Computed values

a free-standing (100) film of 4 cation layers cut from non-polar orthorhombic (Pbcn) Hf0.5Zr0.5O2, indexed on a 4.9 × 5.7 × 5.2 Å cell, Hf and Zr in alternate planes, bare by r2SCAN+rVV10 (remark: not checked against measurements) => average bond length of 2-fold coordinated surface O 1.97 angstrom, mean QTAIM charge of surface O with 2 nearest-neighbour cations -1.23 e, average bond length of 3-fold coordinated surface O 2.08 angstrom, mean QTAIM charge of surface O with 3 nearest-neighbour cations -1.32 e
substrate-free brookite-type TiO2 film ((001) orientation, 3 cation layers), 9.2 x 5.4 x 5.1 Å reference cell for hkl, uncovered surfaces by r2SCAN+rVV10 (remark: not checked against measurements; it may have no barrier to the lower form; only metastable) => average bond length of 2-fold coordinated surface O 1.85 angstrom, mean QTAIM charge of surface O with 2 nearest-neighbour cations -1.10 e, average bond length of 3-fold coordinated surface O 1.98 angstrom, mean QTAIM charge of surface O with 3 nearest-neighbour cations -1.18 e
free-standing (001) slab of polar orthorhombic (Pca21) ZrO2 with 6 cation layers, c as the polar axis, biaxial strain of -1.5%, no adsorbates, positive and negative faces defined by the unrelaxed slab's polarization by r2SCAN+rVV10 (remark: not checked against measurements; the film left that phase as it relaxed, and what it became depends on the search) => ⟨M–O⟩ bond length of 2-coordinated O at the positive polar (P⁺) termination 2.03 angstrom, average Bader charge of 2-fold coordinated O on the positive polar surface -1.27 e, ⟨M–O⟩ bond length of 4-coordinated O at the positive polar (P⁺) termination 2.26 angstrom, average Bader charge of 4-fold coordinated O on the positive polar surface -1.34 e
free-standing (001) slab of polar orthorhombic (Pca21) HfO2 with 6 cation layers, c is the polar axis, positive surface N-doped and negative surface F-doped, each on 1 of its O sites per 26 Å² cell by r2SCAN+rVV10 (remark: not checked against measurements) => ⟨M–O⟩ bond length of 2-coordinated O at the positive polar (P⁺) termination 1.97 angstrom, average Bader charge of 2-fold coordinated O on the positive polar surface -1.25 e, ⟨M–O⟩ bond length of 4-coordinated O at the positive polar (P⁺) termination 2.20 angstrom, average Bader charge of 4-fold coordinated O on the positive polar surface -1.37 e
unsupported monoclinic θ-Al2O3(010) film (C2/m, 7 cation layers), 11.8 x 2.9 x 5.6 Å reference cell for hkl, uncovered surfaces by r2SCAN+rVV10 (remark: not checked against measurements; it may have no barrier to the lower form; only metastable) => average bond length of 2-fold coordinated surface O 1.69 angstrom, mean QTAIM charge of surface O with 2 nearest-neighbour cations -1.62 e, average bond length of 3-fold coordinated surface O 1.83 angstrom, mean QTAIM charge of surface O with 3 nearest-neighbour cations -1.66 e
4-cation-layer rutile (P42/mnm) GeO2(101) slab in vacuum, clean surface by r2SCAN+rVV10 (remark: not checked against measurements) => average bond length of 2-fold coordinated surface O 1.83 angstrom, mean QTAIM charge of surface O with 2 nearest-neighbour cations -1.22 e